Computed values

crystal  symmetry  case  theory  remark  result
BH2 adsorbed on Cu(111)  -  -  optB88-vdW//rev-vdW-DF2  the same calculation in rev-vdW-DF2 missed its lab check  formation energy referenced to gas-phase BH3 and H2 -0.64 eV
reaction TiCl4(OH2)(g) + e⁻ → TiCl3(OH2)⁺(g) + Cl(g) + 2e⁻  -  -  ωB97M-V//ωB97X-D3(BJ)  not checked against measurements  thermochemical threshold at 0 K 10.82 eV
gas-phase reaction ZnMe(NHiPr) → ZnHMe + HN=CMe2  -  -  CCSD(T)//PBE0-D3(BJ)  not checked against measurements  one-step activation enthalpy at 298 K 157.3 kJ/mol
C  Fd-3m  Pd on C's site, charge +2, no free-carrier scattering, 1e20 defects/cm³  r²SCAN + T-matrix and Boltzmann transport  this method missed its lab check on dopants that give free carriers  mean inverse phonon lifetime at 4 THz from the defect mass difference alone 4.5 ns⁻¹; mean inverse phonon lifetime at 6 THz from the defect mass difference alone 64 ns⁻¹; mean inverse phonon lifetime at 8 THz from the defect mass difference alone 860 ns⁻¹; mean inverse phonon lifetime at 12 THz from the defect mass difference alone 120 ns⁻¹; mean inverse phonon lifetime at 16 THz from the defect mass difference alone 62 ns⁻¹; mean inverse phonon lifetime at 24 THz from the defect mass difference alone 76 ns⁻¹
aqueous half-reaction [AsO2(OH)2]⁻ + 2 H⁺ + 2 e⁻ ⇌ [AsO(OH)2]⁻ + H2O  -  -  ωB97M-V/SMD//B3LYP-D4 with 12 explicit outer waters  the method's mean absolute error on like measurements is 0.19 V  E°_red (vs. SHE) 0.28 V
RuSi  Pm-3m  suspended 0.43 nm diameter [111]-oriented nanowire, 6 atoms per unit cell, composition Ru3Si3  r2SCAN meta-GGA  this method missed its lab check on elements' work functions; magnetic here, unlike the bulk, perhaps spuriously  work function 4.38 eV
monoclinic ZrO2  P21/c  sulfur at the oxygen position, oxygen site having 3 zirconium neighbours, mean distance 2.09 Å, excess of spin-up over spin-down worth 0 μB at charge +6 and 1 μB at charge +5, charge +6 relaxed to a metastable form  r2SCAN meta-GGA  it has rearranged away from the named sites; one charge is never the lowest (negative U); an unsure charge correction; one vibration describes it poorly; such values missed their lab check  1D effective phonon energy ħΩ, charge +6, +6/+5 CCD 37 meV; Huang–Rhys factor S for relaxation in charge state +5 from the geometry of charge state +6 52; 1D effective phonon energy ħΩ, charge +5, +6/+5 CCD 40 meV
(3 OH + 1 H2O) per 4 top Ga atoms on GaN(0001)  -  reaction OH* + BuSH → SBu* + H2O (BuSH = butanethiol), 1.05 nm² slab cell, gas phase at 10 Pa  transition-state theory on HSE06-D3(BJ)//r²SCAN+rVV10  r2SCAN+rVV10 missed its lab check on sticking probabilities; a lower path may exist; other bonds change too; the polar slab has an unscreened field; the slab has a lower form  Arrhenius Ea of the reaction from the adsorbed state at 250 °C 1.04 eV; base-10 logarithm of the unimolecular rate constant from the adsorbed state in s⁻¹ at 250 °C 0.5; log10 of the rate constant of the reverse reaction in s⁻¹ at 250 °C 1.1; log10 γ (γ = reaction probability per collision) at 250 °C -11.4